{"formula": "a-Al2O3 (7.2 F/nm²)", "case": "C atom (bonded to 3 H and C; one of 3 alike) of intact adsorbed GaEt3, adsorbed at a surface density of 0.90 × 10¹⁴ per cm²", "xc": "r²SCAN ΔSCF on r²SCAN+rVV10 geometries", "remark": "its lab check passed, but had no case like this; one small patch, and a learned potential made the glass; the surface is metastable, as it has a lower form; a bond of the surface opens", "core-level C 1s binding energy (from the vacuum level of the adsorbate-free surface, calibrated to one measured line) [eV]": 290.78}
{"formula": "clean, distorted cubic TaN(100) surface", "case": "C atom (bonded to N and 3 C; one of 2 alike) of intact adsorbed W(NtBu)2(NMe2)2, adsorbed at a surface density of 0.65 × 10¹⁴ per cm²", "xc": "PBEsol ΔSCF on r²SCAN+rVV10 geometries", "remark": "its lab check passed, but had no case like this; the thin slab distorts; the surface is metastable, as it has a lower form; the slab is probably too thin, so it may be 0.4 eV off; at best metastable, as a reacted form is lower; a bond of the surface opens; the hole is probably overscreened in this small cell; a charge-transfer final state, so the main line may lie higher", "core-level C 1s binding energy (from the Fermi level, calibrated to one measured line) [eV]": 286.82}
{"formula": "O-precovered Ru(0001) (0.25 ML, hcp sites, 2×2)", "case": "C atom (bonded to O and Cr, and to 3 Ru of the surface; one of 3 alike) of intact adsorbed Cr(CO)6, adsorbed at a surface density of 0.99 × 10¹⁴ per cm²", "xc": "PBEsol ΔSCF on r²SCAN+rVV10 geometries", "remark": "its lab check passed, but had no case like this; at best metastable, as a reacted form is lower", "core-level C 1s binding energy (from the Fermi level, calibrated to one measured line) [eV]": 285.59}
{"formula": "clean monoclinic HfO2(-111) surface", "case": "C atom (in C4H10N; bonded to 2 H, N and C; one of 2 alike) of the adsorbed product of the step SiH2(NEt2)2 → SiH2(NEt2)* + NEt2*, adsorbed at a surface density of 0.76 × 10¹⁴ per cm²", "xc": "r²SCAN ΔSCF on r²SCAN+rVV10 geometries", "remark": "its lab check passed, but had no case like this; the product may have lower forms", "core-level C 1s binding energy (from the vacuum level of the adsorbate-free surface, calibrated to one measured line) [eV]": 289.83}
{"formula": "clean Rh(111) surface", "case": "C atom (in CH3; bonded to 3 H, and to 3 Rh of the surface) of the adsorbed product of the step Pt(MeCp)Me3 → Pt(MeCp)Me2* + Me*, adsorbed at a surface density of 1.01 × 10¹⁴ per cm²", "xc": "r²SCAN ΔSCF on r²SCAN+rVV10 geometries", "remark": "its lab check passed, but had no case like this; the product may have lower forms", "core-level C 1s binding energy (from the Fermi level, calibrated to one measured line) [eV]": 284.01}
{"formula": "hydroxylated α-cristobalite SiO2(101) (single silanols, 4.9 OH/nm²)", "case": "C atom (in a molecule with no bond to the surface; bonded to 2 H, N and C; one of 2 alike) of intact adsorbed ethylenediamine, adsorbed at a surface density of 0.61 × 10¹⁴ per cm²", "xc": "r²SCAN ΔSCF on r²SCAN+rVV10 geometries", "remark": "its lab check passed, but had no case like this", "core-level C 1s binding energy (from the vacuum level of the adsorbate-free surface, calibrated to one measured line) [eV]": 291.90}
{"formula": "bare Mo(110)", "case": "C atom (in C10H9Ni; bonded to H and 2 C, and to Mo of the surface; one of 3 alike) of reacted NiCp2 (split into C10H9Ni (on Mo) and H (on Mo)), coverage 0.89 per nm²", "xc": "RPBE ΔSCF on r²SCAN+rVV10 geometries", "remark": "its lab check passed, but had no case like this; other products may be lower", "core-level C 1s binding energy (from the Fermi level, calibrated to one measured line) [eV]": 283.87}
{"formula": "bare Co(0001)", "case": "C atom (bonded to 3 H and C; one of 3 alike) of intact adsorbed tBuCOOH, coverage 1.19 per nm²", "xc": "PBEsol ΔSCF on r²SCAN+rVV10 geometries", "remark": "its lab check passed, but had no case like this; the hole is probably overscreened in this small cell; a charge-transfer final state, so the main line may lie higher", "core-level C 1s binding energy (from the Fermi level, calibrated to one measured line) [eV]": 285.82}
{"formula": "bare (010) surface of NiSi (space group Pnma, b < a and b < c)", "case": "C atom (in C6H7; bonded to H and 2 C, and to Si of the surface) of reacted Pt(MeCp)Me3 (split into C2H6Pt (on Ni and Si), C6H7 (on Ni and Si) and CH3 (on Si)), adsorbed at a surface density of 0.89 × 10¹⁴ per cm²", "xc": "PBEsol ΔSCF on r²SCAN+rVV10 geometries", "remark": "its lab check passed, but had no case like this; the thin slab distorts; the surface is metastable, as it has a lower form; other products may be lower", "core-level C 1s binding energy (from the Fermi level, calibrated to one measured line) [eV]": 284.34}
{"formula": "clean (10-10) surface of wurtzite ZnO", "case": "C atom (in C4H10N; bonded to 3 H and C; one of 2 alike) of the adsorbed product of the step SiH2(NEt2)2 → SiH2(NEt2)* + NEt2*, adsorbed at a surface density of 0.75 × 10¹⁴ per cm²", "xc": "PBEsol ΔSCF on r²SCAN+rVV10 geometries", "remark": "its lab check passed, but had no case like this; the product may have lower forms", "core-level C 1s binding energy (from the vacuum level of the adsorbate-free surface, calibrated to one measured line) [eV]": 289.79}
{"formula": "Cl/Si(100)-(2×1) (1 ML, one Cl per dimer atom)", "case": "C atom (in C13H17HfO; bonded to H, 2 C and Hf; one of 8 alike) of reacted Hf(MeCp)2Me(OMe) (split into C13H17ClHfO (with Cl from the slab, with no bond to the surface) and CH3 (on Si)), adsorbed at a surface density of 0.42 × 10¹⁴ per cm²", "xc": "PBEsol ΔSCF on r²SCAN+rVV10 geometries", "remark": "its lab check passed, but had no case like this; other products may be lower", "core-level C 1s binding energy (from the vacuum level of the adsorbate-free surface, calibrated to one measured line) [eV]": 289.42}
{"formula": "OH-terminated m-ZrO2(-111) (4.5 bridging OH nm⁻²)", "case": "C atom (in C6H16HfN2; bonded to 2 H, N and C; one of 2 alike) of the adsorbed product of the step O-H* + O-Hf(NEtMe)3* → (O)2Hf(NEtMe)2* + HNEtMe (earlier: Hf(NEtMe)4 binds at O-H and loses NEtMe as HNEtMe), adsorbed at a surface density of 0.75 × 10¹⁴ per cm²", "xc": "HSE06 ΔSCF on r²SCAN+rVV10 geometries", "remark": "its lab check passed, but had no case like this; the product may have lower forms", "core-level C 1s binding energy (from the vacuum level of the adsorbate-free surface, calibrated to one measured line) [eV]": 290.05}
{"formula": "clean Ta(110) surface", "case": "C atom (in C5H5Ru; bonded to H, 2 C and Ru; one of 5 alike) of the adsorbed product of the step RuCp2 → Ru(C5H5)* + C5H5*, adsorbed at a surface density of 0.81 × 10¹⁴ per cm²", "xc": "r²SCAN ΔSCF on r²SCAN+rVV10 geometries", "remark": "its lab check passed, but had no case like this; the product may have lower forms", "core-level C 1s binding energy (from the Fermi level, calibrated to one measured line) [eV]": 284.25}